1. free-standing (201) slab of antipolar orthorhombic (Pbca) HfO2 with 8 cation layers, indexing cell: 10.0 × 5.2 × 5.0 Å, adsorbates: none: LDA on r2SCAN+rVV10 geometries (remark: not checked against measurements) surface energy σ (mean of both faces) 1.85 J/m², relative energy ΔE referenced to monoclinic P21/c bulk 563.6 meV per cation, bulk energy of the parent phase with respect to monoclinic P21/c bulk 28.9 meV per cation, size of the vacuum-level shift from one face to the other 0.00 eV
2. gaseous PhEt, name: ethylbenzene: binary-encounter-Bethe (BEB) theory on Hartree-Fock orbitals with an ωB97M-V threshold (remark: not checked against measurements) electron impact energy at maximum σ_ion 74 eV
3. 3C-SiC [F-43m], vanadium (V, which isn't a vacancy) on C's site: DD-RSH-CAM (remark: this method missed its lab check on levels) spectral width of the emission at T = 300 K (h⁺ capture, initial q = +1) 0.43 eV
4. NiCl2(10-14) surface, reaction Ni(NH3)* + 2 Cl* → Ni vacancy + NiCl2(NH3)(g) at a top Ni atom (originally bonded to 5 Cl), 1.44 nm² surface cell: ωB97M-V//r2SCAN+rVV10 (remark: not checked against measurements) E_des(etch product) 3.42 eV